Calculated properties

amorphous InGaZnO4, O atom (of a hydroxyl; neighbours Ga at 1.95 Å (which has 5 O), Zn at 2.03 Å (5 O), In at 2.26 Å (5 O); H at 1.009 Å; 1.01 Å from the defect) at an O vacancy holding two H (charge +2; as one H on metal and a hydroxyl; the missing O was bonded to 2 In, 1 Ga and 1 Zn; nearest metals Ga at 2.0 Å, In at 2.2 Å, Zn at 2.5 Å, In at 2.5 Å and Zn at 3.2 Å) by r2SCAN ΔSCF (remark: a learned potential made the glass; without the cell's charged background, about 0.2 eV higher per unit of positive charge) => O 1s chemical shift in binding energy, referenced to the average of all O sites in the defect-free film 1.37 eV